DFT results

crystal, space group, theory, result
Y2Fe3B6, Cmmm, DFT (r2SCAN), ρλ along the worst axis 30.2 ×10⁻¹⁶ Ω m²
NbZr₂Hf₃N₆, No. 12, DFT (r2SCAN), imaginary part of the interband dielectric function at 0.5 eV 57; imaginary part of the interband dielectric function at 0.75 eV 102; imaginary part of the interband dielectric function at 1 eV 72; imaginary part of the interband dielectric function at 1.25 eV 38; imaginary part of the interband dielectric function at 1.5 eV 19; imaginary part of the interband dielectric function at 2 eV 7.1
Zn₂Pd₂Sc, No. 12, DFT (r2SCAN), optical reflectivity R at 450 nm 43 %; optical reflectivity R at 550 nm 55 %; optical reflectivity R at 633 nm 60 %; optical reflectivity R at 650 nm 60 %
AuCaGe, No. 44, DFT (r2SCAN), absorptive part ε2 of the interband dielectric function averaged from 800 to 2500 nm 15
Re2OF8, C2/m, r2SCAN+rVV10 shifted to the HSE06 gap, photon energy at which the direct absorption coefficient reaches 10 μm⁻¹ 1.04 eV; theoretical maximum power conversion efficiency of a 0.5 μm thick solar cell from direct absorption 27.7 %
Ni₆Ca₂P₃, No. 189, DFT (r2SCAN), plasma frequency ωp 2.82 eV; root-mean-square Fermi velocity 3.29 ×10⁵ m/s; resistivity–mean free path product (ρλ) 21.4 ×10⁻¹⁶ Ω m²; lowest Drude plasma frequency 2.75 eV; Drude plasma energy (maximum over directions) 2.95 eV; resistivity scaling figure of merit ρλ for the best axis 17.4 ×10⁻¹⁶ Ω m²
Pd7AuAs2, I4/mmm, DFT (r2SCAN), Pd–As nearest-neighbor distance 2.46 angstrom; Pd–Au nearest-neighbor distance 2.85 angstrom
Rh₄YGe₆, No. 121, DFT (r2SCAN), plasma frequency ωp 2.94 eV; root-mean-square Fermi velocity 4.31 ×10⁵ m/s; resistivity–mean free path product (ρλ) 26.5 ×10⁻¹⁶ Ω m²; lowest Drude plasma frequency 1.37 eV; Drude plasma energy (maximum over directions) 3.47 eV; resistivity scaling figure of merit ρλ for the best axis 19.5 ×10⁻¹⁶ Ω m²
Pd₅Sc₃, No. 65, DFT (r2SCAN), imaginary part of the interband dielectric function at 0.5 eV 69; imaginary part of the interband dielectric function at 0.75 eV 49; imaginary part of the interband dielectric function at 1 eV 27; imaginary part of the interband dielectric function at 1.25 eV 22; imaginary part of the interband dielectric function at 1.5 eV 19; imaginary part of the interband dielectric function at 2 eV 17
AgSe₄, No. 14, r2SCAN+rVV10, plasma frequency ωp 2.83 eV; root-mean-square Fermi velocity 5.81 ×10⁵ m/s; resistivity–mean free path product (ρλ) 36.7 ×10⁻¹⁶ Ω m²; lowest Drude plasma frequency 1.85 eV; Drude plasma energy (maximum over directions) 3.67 eV; resistivity scaling figure of merit ρλ for the best axis 23.6 ×10⁻¹⁶ Ω m²
Au₆Cu₆Y, No. 71, DFT (r2SCAN), color coordinate L* 82; CIELAB red-green coordinate a* 4; b* coordinate in CIELAB colour space 6; chroma in the CIE L*a*b* colour space 8
GaNi₃La₂Ge₄, No. 115, DFT (r2SCAN), DOS at the Fermi level 0.43 per eV per atom